According to WC, a (100) film of ZrO2 (about 9 Å thick, with Hf for the outermost Zr) has an E_vac − E_CBM of 2.0 eV.